Computed values

tetragonal RuNb (uniaxial [110] strain of +1%, laterally clamped) was studied in DFT (PBEsol), where its frequency of the lowest Γ-point optical mode (negative values denote imaginary frequencies) equals 133.5 cm-1.